Relaxed structures from a DFT study of Si on As's site at the Al core of the 90° Shockley partial in AlAs (F-43m)

They can include metastable forms and reference structures, such as a clean host or a free molecule. Learned potentials proposed many of the starting structures, and made any amorphous part.

The defect in the dipole's cell (Al288As287Si, charge +1), relaxed in r2SCAN:
576
Lattice="19.6482 -19.728 0.0167 22.0094 19.728 -0.0284 0 0 16.0645" pbc="T T T"
As 20.438 -16.855 0.013
Al 22.735 -16.021 0.019
As 15.68 -13.562 0.012
As 22.631 -13.561 0.011
Al 18.006 -12.735 0.012
As 10.99 -10.271 0.025
As 17.977 -10.272 0.007
Al 20.298 -9.452 0.004
As 20.341 -6.989 0.001
As 27.228 -6.994 -0.001
Al 29.538 -6.213 0.02
Al 8.631 -6.111 0.029
As 29.607 -3.746 0.015
As 8.544 -3.641 0.012
Al 3.823 -2.867 0.016
Al 1.113 0.417 0.019
Al 14.489 0.644 -0.001
As 35.475 2.83 0.01
Al 23.525 3.718 -0.012
Al 37.802 3.706 -0.012
As 30.651 6.116 0.039
As 16.73 6.185 -0.003
As 23.634 6.175 -0.005
Al 19.041 6.992 -0.006
Al 25.967 6.994 0.003
Al 32.99 6.972 0.005
As 12.155 9.425 -0.011
As 19.06 9.444 0.003
As 26.003 9.458 0
Al 14.457 10.219 0.025
Al 21.364 10.279 -0.006
Al 28.333 10.288 0.014
As 21.324 12.739 -0.009
As 28.313 12.757 -0.003
Al 16.722 13.482 -0.004
Al 23.634 13.566 -0.011
As 23.519 16.026 -0.022
Al 18.887 16.827 -0.022
As 3.458 -0.417 0.082
Al 8.03 0.435 0.058
Al 30.636 3.636 0.098
As 14.431 12.663 0.072
Al 31.923 -3.019 0.229
As 32.48 -0.611 0.743
As 34.781 -0.619 1.75
Si 12.243 -3.602 1.882
As 28.853 -0.472 1.938
Al 24.372 0.43 1.928
Al 11.03 0.632 1.853
As 16.98 -16.846 2.014
Al 19.293 -16.015 2.021
As 19.173 -13.559 2.017
As 26.059 -13.516 1.997
Al 14.48 -12.763 2.021
Al 21.482 -12.736 2.017
As 14.475 -10.285 2.015
As 21.45 -10.277 2.01
As 28.333 -10.262 1.998
Al 16.809 -9.451 2.016
Al 30.649 -9.518 2.008
Al 9.821 -9.405 2.036
Al 23.754 -9.446 2.011
As 30.643 -7.087 2.013
As 16.854 -6.981 2.017
As 23.789 -6.99 2.005
As 9.841 -6.927 2.027
Al 19.19 -6.167 2.009
Al 26.096 -6.181 2.003
Al 12.189 -6.036 1.954
As 5.042 -3.664 2.031
As 19.336 -3.702 2.009
As 26.199 -3.719 1.995
Al 35.152 -3.05 2.016
Al 14.603 -2.901 1.965
Al 21.673 -2.866 1.996
Al 28.505 -2.931 2.013
As 15.132 -0.434 2.028
As 22.02 -0.414 1.978
Al 17.483 0.422 1.998
Al 39.327 0.431 1.97
As 4.23 2.871 2.007
As 17.743 2.874 1.996
As 24.69 2.878 1.986
As 10.911 3.027 1.974
Al 34.2 3.587 2.021
Al 20.064 3.707 1.995
Al 27.059 3.682 1.998
Al 6.482 3.769 1.98
Al 13.228 3.779 2.031
As 27.137 6.149 2.006
As 34.149 6.081 2.003
As 13.28 6.21 2
As 20.17 6.163 2.003
Al 8.698 7.032 1.966
Al 15.594 6.981 2.014
Al 22.485 7.002 2.003
Al 29.483 6.959 2.049
As 15.606 9.423 2.028
As 29.509 9.44 2.022
As 22.521 9.462 2.004
Al 17.905 10.248 2.012
Al 24.841 10.292 2.006
As 17.867 12.701 2.013
As 24.815 12.757 2
Al 20.158 13.544 2
Al 27.139 13.595 2.006
As 20.04 16.003 1.986
Al 22.329 16.847 1.984
As 21.998 19.302 1.987
Al 32.935 -6.307 2.121
Al 7.377 -2.805 2.062
Al 4.67 0.429 2.058
As 7.076 -0.337 2.178
As 31.766 2.783 2.153
As 32.893 -3.872 2.264
Al 31.083 0.415 2.476
Al 11.185 -2.886 3.922
As 11.805 -0.45 3.863
As 38.121 -0.426 3.92
Al 27.704 0.418 3.893
Al 35.743 0.417 3.887
As 20.444 -16.854 4.026
Al 22.742 -16.022 4.035
As 15.678 -13.57 4.024
As 22.627 -13.568 4.025
Al 18.004 -12.742 4.023
Al 24.92 -12.736 4.023
As 10.992 -10.28 4.035
As 17.98 -10.28 4.018
As 24.882 -10.286 4.017
Al 20.3 -9.458 4.017
Al 27.181 -9.485 4.011
Al 13.32 -9.408 4.021
As 20.344 -6.996 4.011
As 27.184 -7.047 4.012
As 13.336 -6.931 3.993
Al 29.5 -6.337 4.02
Al 22.658 -6.164 4.01
Al 15.684 -6.123 4.018
Al 8.68 -6.029 4.031
As 29.494 -3.918 4.004
As 36.286 -3.775 4.046
As 22.791 -3.704 4.002
As 15.805 -3.647 4.012
Al 3.799 -2.875 4.028
Al 18.179 -2.873 4.012
Al 25.107 -2.877 3.999
As 3.464 -0.419 4.018
As 18.526 -0.417 4.038
As 25.402 -0.421 3.968
Al 1.136 0.421 3.999
Al 20.889 0.421 3.998
As 28.212 2.841 4.028
As 14.331 2.891 4.002
As 21.195 2.873 3.998
As 35.454 2.857 4.008
As 7.543 3.023 4.022
Al 16.637 3.706 4.013
Al 23.531 3.71 3.994
Al 37.798 3.699 3.988
Al 9.814 3.851 4.035
As 16.72 6.156 4.019
As 23.642 6.173 4.005
As 9.842 6.276 3.979
Al 12.15 7.023 4.013
Al 19.028 6.979 4.012
Al 25.975 7 4.011
Al 32.992 6.961 4.019
As 19.054 9.432 4.016
As 12.15 9.456 4.013
As 26.018 9.471 4.011
Al 14.465 10.21 4.045
Al 21.357 10.271 4.012
Al 28.351 10.314 4.021
As 21.318 12.73 4.008
As 28.354 12.799 4.011
Al 16.724 13.497 4.03
Al 23.625 13.558 4.005
As 23.502 16.017 3.994
Al 18.884 16.849 3.985
As 8.685 -3.511 4.063
Al 14.072 0.449 4.058
Al 30.623 3.629 4.149
As 30.647 6.109 4.081
As 14.449 12.643 4.088
Al 31.705 -3.043 4.267
Al 8.033 0.628 4.303
As 31.191 -0.625 4.801
Al 10.34 0.63 5.477
As 28.879 -0.618 5.774
As 34.812 -0.482 5.927
Al 39.309 0.419 5.938
As 16.959 -16.856 6.026
Al 19.28 -16.028 6.033
As 19.165 -13.569 6.033
As 26.054 -13.516 6.048
Al 14.516 -12.729 6.035
Al 21.476 -12.745 6.034
As 14.495 -10.263 6.023
As 21.443 -10.286 6.027
As 28.332 -10.256 6.024
Al 23.746 -9.457 6.023
Al 30.645 -9.498 6.042
Al 9.832 -9.408 6.041
Al 16.825 -9.442 6.024
As 30.642 -7.061 6.049
As 16.868 -6.978 6.009
As 23.775 -7.003 6.02
As 9.843 -6.917 6.04
Al 19.202 -6.165 6.016
Al 26.082 -6.209 6.021
Al 12.197 -6.078 6.02
As 26.16 -3.758 6.016
As 4.995 -3.707 6.035
As 19.346 -3.704 6.007
Al 28.469 -3.037 6.001
Al 21.68 -2.867 6.01
Al 35.129 -2.946 6.036
Al 7.307 -2.829 6.04
Al 14.656 -2.819 6.043
As 22.02 -0.416 5.998
Al 24.346 0.442 5.988
As 4.207 2.874 6.037
As 17.747 2.862 6.016
As 24.674 2.889 6.009
As 10.97 2.963 5.97
Al 20.063 3.697 6.009
Al 27.03 3.707 6.012
Al 13.254 3.756 6.013
As 13.287 6.198 6.007
As 20.171 6.157 6.017
As 27.13 6.168 6.025
As 34.198 6.159 6.026
Al 8.697 7.034 6.003
Al 15.594 6.982 6.032
Al 22.485 6.991 6.014
As 22.517 9.451 6.018
As 29.51 9.462 6.036
Al 17.911 10.241 6.026
Al 24.836 10.276 6.019
As 17.879 12.69 6.026
As 24.799 12.737 6.013
Al 20.162 13.554 6.014
Al 27.119 13.565 6.013
As 20.041 16.016 5.997
Al 22.331 16.856 6
As 22.016 19.315 5.976
Al 32.944 -6.298 6.108
As 12.244 -3.586 6.051
As 6.75 -0.419 6.123
Al 4.477 0.414 6.074
Al 17.371 0.416 6.057
Al 34.277 3.697 6.052
Al 6.468 3.765 6.056
Al 29.475 6.985 6.064
As 15.61 9.425 6.051
As 32.911 -3.859 6.194
As 14.987 -0.359 6.165
As 31.944 2.833 6.173
Al 32.598 0.456 6.488
As 10.2 -0.412 7.735
Al 10.838 -2.802 7.949
As 25.559 -0.414 7.937
Al 27.943 0.424 7.907
Al 35.969 0.397 7.888
As 20.429 -16.857 8.046
As 15.682 -13.564 8.045
As 22.628 -13.561 8.045
Al 18.007 -12.738 8.043
Al 24.912 -12.695 8.041
As 17.98 -10.274 8.035
As 24.894 -10.246 8.035
Al 20.301 -9.453 8.035
Al 13.328 -9.435 8.034
Al 27.2 -9.441 8.03
As 13.37 -6.962 8.012
As 20.343 -6.99 8.028
As 27.227 -6.99 8.033
Al 15.719 -6.159 8.022
Al 22.66 -6.16 8.028
Al 8.615 -6.133 8.05
As 36.28 -3.797 8.024
As 15.855 -3.698 8.011
As 22.798 -3.695 8.02
As 29.608 -3.745 8.046
Al 18.214 -2.879 8.018
Al 25.118 -2.861 8.017
As 18.589 -0.433 7.998
As 38.274 -0.435 7.979
Al 20.906 0.424 7.996
As 35.476 2.829 8.042
As 7.62 2.88 8.025
As 21.199 2.876 8.018
As 28.242 2.863 8
As 14.407 3.015 8.018
Al 23.529 3.718 8.019
Al 37.803 3.704 8.021
Al 9.864 3.788 7.98
Al 16.691 3.764 8.024
As 9.846 6.227 7.994
As 16.756 6.203 8.035
As 23.636 6.175 8.027
Al 12.151 6.999 8.015
Al 19.054 7.007 8.028
Al 25.967 6.991 8.035
Al 32.991 6.971 8.037
As 12.153 9.434 8.022
As 19.068 9.456 8.036
As 26.001 9.453 8.032
Al 21.37 10.285 8.027
Al 28.33 10.278 8.044
As 21.324 12.743 8.024
As 28.301 12.743 8.029
Al 16.723 13.484 8.028
Al 23.633 13.566 8.022
As 23.509 16.025 8.013
Al 18.888 16.829 8.01
Al 22.724 -16.022 8.055
As 10.991 -10.269 8.055
Al 29.538 -6.212 8.051
As 8.516 -3.675 8.058
Al 3.81 -2.868 8.051
As 3.444 -0.419 8.117
Al 1.105 0.416 8.053
Al 7.913 0.404 8.1
Al 30.636 3.637 8.129
As 30.652 6.117 8.07
Al 14.457 10.223 8.059
As 14.431 12.667 8.105
Al 31.925 -3.018 8.261
Al 13.966 0.616 8.262
As 32.481 -0.61 8.776
Al 11.649 0.618 9.409
As 34.782 -0.618 9.782
As 12.262 -3.579 9.896
As 16.98 -16.848 10.049
As 26.06 -13.524 10.031
As 14.478 -10.285 10.047
As 21.451 -10.277 10.043
As 28.331 -10.262 10.031
Al 16.815 -9.458 10.044
Al 30.647 -9.515 10.041
Al 23.754 -9.444 10.044
As 30.642 -7.083 10.046
As 16.863 -6.989 10.04
As 23.789 -6.987 10.037
Al 19.198 -6.17 10.037
Al 26.096 -6.177 10.037
Al 12.198 -6.07 9.989
As 19.341 -3.705 10.033
As 26.198 -3.715 10.027
Al 35.153 -3.049 10.049
Al 21.678 -2.863 10.025
Al 28.505 -2.93 10.045
Al 14.703 -2.835 10
As 28.85 -0.471 9.969
As 15.288 -0.435 10.042
As 22.04 -0.412 9.994
Al 17.559 0.41 10.031
Al 24.385 0.432 9.954
Al 39.331 0.43 10.008
As 4.221 2.867 10.04
As 10.967 2.944 9.967
As 17.774 2.869 10.026
As 24.696 2.882 10.018
Al 20.078 3.709 10.03
Al 27.063 3.686 10.031
Al 6.478 3.757 10.005
Al 13.228 3.812 9.991
As 34.149 6.081 10.036
As 13.295 6.242 10.034
As 20.181 6.166 10.035
As 27.142 6.154 10.039
Al 8.699 7.031 9.993
Al 15.605 6.997 10.04
Al 22.491 7.004 10.036
As 22.524 9.464 10.037
Al 17.911 10.257 10.044
Al 24.842 10.291 10.039
As 17.87 12.709 10.047
As 24.813 12.755 10.034
Al 20.161 13.549 10.034
Al 27.136 13.59 10.039
As 20.04 16.007 10.021
Al 22.327 16.849 10.02
As 22.004 19.304 10.031
Al 19.292 -16.017 10.056
As 19.174 -13.56 10.051
Al 14.48 -12.766 10.053
Al 21.482 -12.736 10.051
Al 9.833 -9.403 10.068
As 9.846 -6.91 10.057
As 5.032 -3.673 10.064
Al 7.359 -2.804 10.1
Al 4.643 0.422 10.105
Al 34.2 3.586 10.053
Al 29.489 6.965 10.082
As 15.613 9.437 10.061
As 29.517 9.449 10.054
Al 32.934 -6.306 10.154
As 7.022 -0.352 10.239
As 31.765 2.784 10.185
As 32.893 -3.87 10.297
Al 31.081 0.415 10.507
As 11.806 -0.387 11.727
Al 27.704 0.42 11.927
Al 35.742 0.417 11.92
As 24.882 -10.286 12.049
Al 20.301 -9.458 12.05
Al 27.181 -9.485 12.042
Al 13.32 -9.408 12.048
As 20.346 -6.996 12.044
As 27.183 -7.047 12.046
As 13.341 -6.918 12.028
Al 22.659 -6.162 12.043
Al 15.704 -6.148 12.045
As 29.493 -3.917 12.037
As 15.818 -3.679 12.04
As 22.792 -3.701 12.033
Al 18.2 -2.875 12.039
Al 25.108 -2.873 12.032
Al 11.21 -2.777 11.964
As 25.402 -0.417 12.003
As 38.12 -0.426 11.955
Al 1.143 0.422 12.048
Al 14.099 0.412 11.977
Al 20.956 0.423 12.034
As 14.333 2.873 11.976
As 21.211 2.878 12.037
As 35.453 2.857 12.042
As 7.562 3.007 12.037
Al 16.632 3.698 12.018
Al 23.542 3.716 12.031
Al 37.798 3.696 12.021
Al 9.843 3.817 11.971
As 16.725 6.152 12.043
As 23.65 6.179 12.04
As 9.849 6.253 11.993
Al 12.148 7.03 12.03
Al 19.03 6.978 12.039
Al 25.981 7.006 12.044
As 19.056 9.432 12.046
As 12.148 9.462 12.047
As 26.025 9.477 12.044
Al 21.359 10.272 12.044
As 21.319 12.731 12.041
As 28.365 12.808 12.042
Al 23.627 13.559 12.039
As 23.502 16.018 12.028
Al 18.883 16.85 12.019
As 20.446 -16.854 12.063
Al 22.744 -16.024 12.068
As 15.68 -13.573 12.055
As 22.628 -13.568 12.059
Al 18.005 -12.743 12.056
Al 24.921 -12.737 12.051
As 10.993 -10.276 12.07
As 17.981 -10.281 12.051
Al 29.499 -6.336 12.054
Al 8.693 -6.017 12.071
As 36.286 -3.774 12.08
As 8.722 -3.498 12.073
Al 3.799 -2.875 12.062
As 3.473 -0.419 12.084
As 18.627 -0.431 12.053
As 28.213 2.843 12.062
As 30.648 6.112 12.115
Al 32.993 6.961 12.052
Al 14.464 10.213 12.075
Al 28.358 10.321 12.055
As 14.449 12.646 12.121
Al 16.724 13.499 12.063
Al 30.624 3.631 12.182
Al 31.704 -3.043 12.299
Al 8.052 0.61 12.321
As 31.189 -0.624 12.833
Al 10.393 0.664 13.406
As 28.877 -0.617 13.808
Al 13.237 3.758 13.948
As 14.495 -10.264 14.048
As 16.871 -6.983 14.049
As 26.159 -3.758 14.049
As 19.352 -3.707 14.04
Al 28.468 -3.037 14.034
Al 21.686 -2.867 14.044
As 34.809 -0.483 13.959
As 15.114 -0.437 14.035
Al 17.489 0.413 14.04
Al 24.357 0.444 14.033
Al 39.307 0.42 13.973
As 17.738 2.867 14.039
As 24.678 2.891 14.047
As 10.96 2.988 13.966
Al 20.065 3.701 14.041
Al 27.033 3.709 14.048
As 13.29 6.196 14.027
As 20.17 6.159 14.048
Al 8.706 7.023 14.013
Al 15.595 6.982 14.047
Al 22.487 6.994 14.047
As 24.806 12.742 14.045
Al 20.162 13.553 14.047
Al 27.129 13.572 14.046
As 20.042 16.015 14.03
Al 22.332 16.855 14.035
As 22.012 19.314 14.015
As 16.961 -16.856 14.06
Al 19.281 -16.026 14.068
As 19.165 -13.567 14.068
As 26.061 -13.519 14.075
Al 14.516 -12.73 14.062
Al 21.476 -12.744 14.066
As 21.442 -10.285 14.061
As 28.335 -10.265 14.052
Al 23.746 -9.456 14.054
Al 30.645 -9.499 14.075
Al 9.834 -9.403 14.08
Al 16.826 -9.446 14.057
As 30.641 -7.062 14.084
As 23.774 -7.002 14.054
As 9.847 -6.909 14.077
Al 32.943 -6.299 14.141
Al 19.204 -6.168 14.051
Al 26.081 -6.209 14.054
Al 12.2 -6.072 14.065
As 5.014 -3.698 14.059
As 12.245 -3.576 14.053
Al 14.669 -2.897 14.081
Al 35.128 -2.946 14.069
Al 7.335 -2.832 14.069
As 22.037 -0.417 14.054
Al 4.525 0.418 14.127
As 4.224 2.874 14.067
Al 34.276 3.697 14.084
Al 6.486 3.764 14.064
As 27.133 6.171 14.059
As 34.197 6.159 14.058
Al 29.477 6.988 14.098
As 15.609 9.423 14.08
As 22.519 9.454 14.051
As 29.513 9.467 14.07
Al 17.911 10.24 14.055
Al 24.839 10.28 14.051
As 17.879 12.688 14.058
As 32.91 -3.859 14.228
As 6.822 -0.416 14.185
As 31.944 2.834 14.205
Al 32.596 0.456 14.52
As 10.467 -0.345 15.794
Al 27.944 0.423 15.944
Al 35.965 0.397 15.919
As 13.367 -6.977 16.046
As 25.56 -0.416 15.981
As 38.268 -0.437 16.01
Al 20.9 0.423 16.044
As 28.243 2.862 16.034
As 14.315 3.021 16.032
Al 9.85 3.807 15.972
As 9.847 6.237 16.024
Al 12.155 6.991 16.038
Al 24.915 -12.695 16.067
As 24.895 -10.247 16.065
Al 13.329 -9.437 16.059
Al 27.202 -9.446 16.058
Al 15.708 -6.163 16.059
Al 22.659 -6.161 16.063
As 36.279 -3.799 16.056
As 15.868 -3.7 16.062
As 22.797 -3.696 16.057
Al 18.217 -2.89 16.05
Al 25.118 -2.862 16.051
Al 10.906 -2.819 16.058
As 18.572 -0.434 16.054
As 7.623 2.889 16.056
As 21.191 2.875 16.052
Al 16.67 3.747 16.051
